Simulation summary

amorphous InZnO_x (In/Zn = 1/2), O atom (bonded to 2 In and 2 Zn; 3.74 Å from the defect) at an O vacancy holding two H (charge +2; as one H on metal and a hydroxyl; the missing O was bonded to 2 In and 1 Zn; nearest metals Zn at 1.9 Å, In at 2.0 Å, In at 2.0 Å, In at 3.2 Å and Zn at 3.9 Å) | r2SCAN meta-GGA (remark: such values missed their lab check; a learned potential made the glass) | quadrupole coupling C_Q of ¹⁷O: -2.32 MHz | field-gradient asymmetry η: 0.42
reaction Ir(MeCp)(chd)* + O* → Ir(cyclo[C(CH2)CHCHCHCH])(chd)* + OH* on Ir(100), chd: 1,3-cyclohexadiene | harmonic transition-state theory on rev-vdW-DF2 (remark: this method missed its lab check on barriers; an adsorbate's ring lies on the surface, and has nearly left its metal) | log10 of the forward rate constant in s⁻¹ (200 °C, per site at unit coverages): 4.1 | log10 of the forward rate constant in s⁻¹ (300 °C, per site at unit coverages): 5.6 | log10 of the forward rate constant in s⁻¹ (400 °C, per site at unit coverages): 6.7 | log10 of the backward rate constant in s⁻¹ (300 °C, per site at unit coverages): -7.1
a-SiBCN (8 at.% H, Si28B24N54C8H10 supercell), one Xe atom, single-cell bottleneck, center-to-nearest-atom distance 1.73 Å in the pristine glass, closest approach 2.35 Å between Xe and H | PBE0-D3(BJ) on r²SCAN+rVV10 geometries (remark: not checked against measurements; the glass is a bond-switching model; bonds of the glass change; what the saddle joins is unconfirmed; a structure isn't fully relaxed; the barrier is only a lower bound for its path; one of the path's saddles is unconfirmed, so the barrier may be too low) | barrier to permeation (highest point of the easiest path through the glass, relative to the free gas): 5.49 eV
near-interface Si dangling bond (3 × N back bonds) with SH added, Si3N4 on polar GaN faces, 1.0 Å inside the a-Si3N4 layer, measured from interface 2 with the N-face (000-1) of GaN | r2SCAN meta-GGA (remark: one site in one model; the site was built around H, so may be tight; a lower structure may be missing; the passivant also bonds to other atoms; the passivant doesn't stay bonded at the defect; the defect moves or rebonds away from this site; not checked against measurements) | binding energy (positive if bound) relative to a free SH radical (Fermi level at the VBM of GaN): 3.83 eV | binding energy (positive if bound) relative to a free SH radical (Fermi level at mid-gap of GaN): 2.58 eV
adsorbate-free Cu(111), band of the symmetric C-H stretch of CH3 bonded to N (2 modes per cell) at the reacting site after the step SiMe3(NMe2) → SiMe3* + NMe2*, cell covering 0.9 square nanometres | DFT (PBEsol) (remark: the product may have lower forms) | mean length of the stretching bonds: 1.115 Å
gaseous CoCl2(AsH3), name: (arsine)dichlorocobalt | G0W0@ωB97X-D3(BJ)//ωB97X-D3(BJ) (remark: not checked against measurements) | binding energy of occupied level 19 (counted from the highest, with levels of like energy grouped): 14.6 eV | binding energy of occupied level 20 (counted from the highest, with levels of like energy grouped): 14.6 eV | binding energy of occupied level 21 (counted from the highest, with levels of like energy grouped): 14.8 eV | binding energy of occupied level 22 (counted from the highest, with levels of like energy grouped): 14.8 eV | binding energy of occupied level 23 (counted from the highest, with levels of like energy grouped): 22.4 eV | binding energy of occupied level 24 (counted from the highest, with levels of like energy grouped): 23.9 eV
the reaction SiH2Cl2* → SiHCl2* + H* on Si-terminated C54-TiSi2(111) precovered with 4.4 CH3CH(CH3)O per nm², 1.36 nm² cell | harmonic transition-state theory on optB88-vdW//rev-vdW-DF2 (remark: the same calculation in rev-vdW-DF2 missed its lab check on clean surfaces' barriers; the surface itself rearranges; the layer rearranges into a higher form than its reference, and a lower one may exist; an adsorbed state may be short-lived; the layer has a lower arrangement that the search missed; counts from the reactant's rearranged layer; the top may be too high, as its layer is in a higher form than the reactant's; the search may have missed a lower arrangement of the layer; getting through the layer probably has a higher barrier) | log10 of the backward rate constant in s⁻¹ (300 °C, per site at unit coverages): 6.1
HfN [Fm-3m], Nb migration by the vacancy mechanism, on Hf's site, paired with a vacancy of Hf | r2SCAN meta-GGA (remark: not checked against measurements) | solute-vacancy binding energy (positive if they attract): 0.03 eV
hcp-Ru STGB (11-24)[1-100] with Ge solute, 0.65 nm² per solute atom | r2SCAN meta-GGA (remark: only its sign was checked against measurements; the host has moments that may be an artifact) | Rice-Wang change in the work of separation per solute atom (negative if embrittling) (solute at its most stable site on either fracture surface): -1.57 eV | change in the work of separation per area (solute at its most stable site on either fracture surface): -0.39 J/m²
hydroxylated α-Al2O3(0001) termination with 15.3 μ-OH/nm², N atom (in C7H11NZr; bonded to 2 C and Zr; accepting an H bond from O) of the adsorbed product of the step O-H* + O-Zr(C5H5)(NMe2)2* → (O)2Zr(C5H5)(NMe2)* + HNMe2 (earlier: ZrCp(NMe2)3 binds at O-H and loses NMe2 as HNMe2), at a coverage of 0.73/nm² | r²SCAN ΔSCF on r²SCAN+rVV10 geometries (remark: its lab check passed, but had no case like this; the product may have lower forms) | core-level N 1s binding energy (from the vacuum level of the adsorbate-free surface, calibrated to one measured line): 401.52 eV
glassy HfAl2O5, reaction Al-O + H2 → Al-H + H-O of one molecule with one Al-O bond, at a representative 1.79 Å Al–O bond, with the attacked Al coordinated by 4 O, and the leaving O by 1 Al and 2 Hf at 120° and 128° to that bond | PBE0-D3(BJ) on r²SCAN+rVV10 geometries (remark: barely checked against measurements; a learned potential made the glass; other bonds change too; probably about 0.2 eV too low, to judge by coupled cluster on molecules; the search is unsure in glasses with a metal; the attacked bond doesn't fully break) | transition-state energy (relative to the free gas and the empty glass): 2.38 eV | activation barrier (from the molecule's lowest state beside the bond): 2.21 eV
an O vacancy near the interface of amorphous SiO2 on β-Ga2O3(-201), 5.8 Å into the amorphous SiO2 from interface 2, at a site bonded to 2 Si | HISS (remark: one site in one model; not converged with the cell's size; the same calculation in HSE06 missed its lab check) | transition level above valence band of β-Ga2O3 (+2/0): 3.48 eV
4H-carborundum [P6_3mc, no. 186], (Ti_Si + H_i) complex, cubic-like Si lattice site (k), N↑ − N↓ = 1 at charge 0 and 0 at charge -1 (moments in μB), local-minimum but not lowest-energy structure at charge 0 | r2SCAN meta-GGA (remark: one charge is never the lowest (negative U); such values missed their lab check) | emission width at 0 K (electron capture at charge 0): 0.40 eV
reaction Al(Me-amd)* → Al* + Me-amd* on Co(0001), Me-amd: N,N'-dimethylacetamidinate | r²SCAN+rVV10//rev-vdW-DF2 (remark: the same calculation in rev-vdW-DF2 missed its lab check) | activation barrier from the adsorbed reactant: 1.37 eV
isolated Hf adatom on an h-BN monolayer | r²SCAN+rVV10 (remark: this method missed its lab check on barriers) | hopping diffusion barrier in the easiest direction: 0.166 eV
elementary step Ru(C2H5)F4* + H* → RuF4* + C2H6* on Al/Ru-terminated RuAl(110) | RPBE//rev-vdW-DF2 (remark: this method puts whole depositions too far uphill) | reaction energy (each species adsorbed separately): -0.26 eV
adsorbed Cl2 on clean GaAs(110), not dissociated, surface concentration 0.74E14 cm-2 | r²SCAN+rVV10 (remark: at best metastable, as a reacted form is lower in r2SCAN+rVV10) | deformation energy of the surface: 0.14 eV | deformation energy of the adsorbate: 0.55 eV | interaction energy of the deformed adsorbate and surface: -1.39 eV | nonlocal dispersion term of the adsorption energy: -0.19 eV | zero-point energy change on adsorption: 0.01 eV | highest harmonic wavenumber of the adsorbate: 262 cm-1
gas-phase dissociative ionization e⁻ + FeCpMe(CO)2 → FeCp(CO)2 + CH3⁺ + 2 e⁻ | r²SCAN-D4//ωB97X-D3(BJ) (remark: not checked against measurements) | thermochemical threshold energy at 0 K: 11.89 eV
In-Ga-Zn oxide (amorphous, 1:1:4 metal atomic ratio), H atom (of a hydroxyl; nearest O at 0.987 and 1.90 Å; its O has Ga at 1.92 Å (which has 4 O), Zn at 2.11 Å (5 O), Zn at 2.19 Å (4 O)) at interstitial H (charge -1; as a hydroxyl; nearest metals Ga at 2.5 Å, Zn at 2.6 Å, Zn at 2.6 Å, Zn at 2.9 Å and Ga at 2.9 Å) | r2SCAN meta-GGA (remark: such values missed their lab check, which had only other elements; a learned potential made the glass; it may ionize in a larger cell; metals trap two of the electrons, and in HSE06 such forms are almost never as stable as charge +1) | quadrupole coupling C_Q of ²H: 0.229 MHz | field-gradient asymmetry η: 0.04
Ca-doped polar orthorhombic Hf0.5Zr0.5O2 (Pca2₁) with Ca on 6.25% of cation sites and charge-compensating vacancies on 3.12% of O sites, (111) thin film, -2% epitaxial strain, one Hf15Zr15Ca2O62 SQS supercell, lowest unconstrained path found for ferroelectric switching of 32 f.u. | DFT (PBEsol) (remark: not checked against measurements) | switching barrier: 19.9 meV per formula unit
substitutional S at the Ni site of the Si-terminated NiSi2(111)/N-terminated TiN(111) coincident-site heterointerface, one solute atom per 0.88 nm², with TiN strained -2.8% and -2.8% to fit a 7:12 surface-cell match at 10.9° rotation | DFT (PBEsol) (remark: not checked against measurements; an idealized interface, with no sites tried inside the TiN) | segregation energy from a substitutional site in bulk NiSi2 (negative if bound) (most stable site): -3.17 eV
ordered Hf0.5Zr0.5O2 [Pc, no. 7], (Sr_Hf + v_O) complex, polar orthorhombic phase, Hf and Zr in alternate (001) planes, charge -1, spin 1/2, on the O site with 2 Hf and 1 Zr at a mean 2.11 Å, about C1 symmetry, nucleus: O with 2 Hf at 2.04 to 2.26 Å and 2 Zr at 2.15 to 2.27 Å, 5.48 Å from the atom with the most spin | HSE06 hybrid DFT | isotropic ¹⁷O hyperfine coupling a: -9.23 MHz | axial ¹⁷O hyperfine coupling b (A∥ = a + 2b): -1.40 MHz | quadrupole coupling eQVzz/h of ¹⁷O: -1.00 MHz | field-gradient asymmetry η: 0.41 | net spin on the atom (in its Voronoi cell): 0.009 electrons | net s spin on the atom (in its PAW sphere): 0.001 electrons
dissociation of adsorbed H2O2 into adsorbed OOH and H on Cl-precovered Mo(110) (8.9 Cl atoms per nm²), 1.12 nm² of surface per periodic cell | harmonic transition-state theory on r²SCAN+rVV10//rev-vdW-DF2 (remark: the same calculation in rev-vdW-DF2 missed its lab check on clean surfaces' barriers; an adsorbed state may be short-lived; only a state on top of the layer, and a chemisorbed one may have been missed; only an estimate, as no saddle converged; may be too fast, as any rise to the separated fragments isn't counted; a reactant or product has no intact minimum) | log10 of the forward rate constant in s⁻¹ (200 °C): 3.3 | log10 of the forward rate constant in s⁻¹ (300 °C): 4.7 | log10 of the forward rate constant in s⁻¹ (400 °C): 5.7
rutile tin(IV) oxide [P4_2/mnm, no. 136], Zn_Sn, charge -1, spin 1/2, about Cs symmetry, nucleus: Sn with 6 O at 2.01 to 2.08 Å, 4.69 Å from the atom with the most spin | r²SCAN on HSE06 geometries (remark: the isotropic part lacks core polarization) | isotropic ¹¹⁹Sn hyperfine coupling a: 26.4 MHz | axial ¹¹⁹Sn hyperfine coupling b (A∥ = a + 2b): 0.45 MHz
wz-ZnO with a cation-site Ca concentration of 16.7%, unstressed, one Zn40Ca8O48 SQS, +P to −P along the lowest unconstrained path located, 48 f.u. switched | r2SCAN meta-GGA (remark: not checked against measurements) | switching barrier: 45.4 meV per formula unit
F-covered Ge(111) with one adatom bound to each topmost Ge, etch step (*Ge)GeF3 + H2O(g) → *GeH + GeF3(OH)(g) (H2O breaking the last Ge-Ge back bond; once the site has reacted with 2 F2), computational cell spanning 1.25 nm² in the surface plane | r²SCAN+rVV10 (remark: an adsorbed atom starts beneath the surface; may include the relief of strain in an etched pit; other bonds change too) | length of the new Ge-H bond in the product: 1.52 Å
SiCl4 adsorbed on Si-terminated tetragonal MoSi2(112) precovered with 4.0 N(CH3)2 per nm², 1.24 nm² cell | rev-vdW-DF2 (remark: this method missed its lab check on clean surfaces) | adsorption energy (negative if bound): -0.37 eV | change in adsorption energy from the clean surface (positive if weaker): 0.04 eV
amorphous GaZnO_x (Ga/Zn = 1/5), Zn atom (bonded to 4 O; 3.36 Å from the defect) at an O vacancy (charge 0; the missing O was bonded to 1 Ga and 3 Zn; nearest metals Zn at 1.5 Å, Zn at 1.6 Å, Zn at 1.6 Å, Ga at 2.6 Å and Zn at 3.2 Å) | HSE06 on r²SCAN geometries (remark: such values missed their lab check; a learned potential made the glass) | quadrupole coupling C_Q of ⁶⁷Zn: 20.6 MHz
F2 on hydroxylated β-phase Ga2O3(010), 5.8 terminal and 5.8 bridging OH per nm², not dissociated, surface concentration 0.73E14 cm-2 | RPBE-D3//r²SCAN+rVV10 (remark: not checked against measurements; partly dissociated, with a bond stretched by over 18%; at best metastable, as a reacted form is lower in r2SCAN+rVV10) | adsorption energy (negative if bound): -0.49 eV
polar Pca2₁ phase of Hf0.5Zr0.5O2 with 9.38 cat.% Al and 9.38 cat.% V, stress-free, one Hf13Zr13Al3V3O64 SQS, monodomain, 1 = long axis, 3 = polarization direction with fluorite as the nonpolar reference | r²SCAN+rVV10 (remark: not checked against measurements; functionals disagree widely) | piezoelectric constant e33: -1.68 C/m²
Rh(CH2CHCH2)(CO)2 adsorbed on Si-terminated MnP-type RhSi(011) (axes b < a < c) precovered with 7.6 CH3 per nm², 1.58 nm² cell | r²SCAN+rVV10//rev-vdW-DF2 (remark: the same calculation in rev-vdW-DF2 missed its lab check on clean surfaces; the layer rearranges into a higher form than its reference, and a lower one may exist; the search may have missed a lower arrangement of the layer) | adsorption energy (negative if bound): -1.05 eV | change in adsorption energy from the clean surface (positive if weaker): 2.11 eV
nitrogen ingress at the (100) face of rhodium, 5.2 N/nm² adlayer (3/cell), weakest-bound atom, subsurface ≤ 2.15 Å deep → 2.15–4.3 Å deep, most stable site of each range, rest on the surface | BEEF-vdW + harmonic transition-state theory on rescaled rev-vdW-DF2 geometries and vibrations (remark: not checked against measurements) | log10 of the rate constant in s⁻¹ (200 °C): -6.2 | log10 of the rate constant in s⁻¹ (300 °C): -2.9 | log10 of the rate constant in s⁻¹ (400 °C): -0.5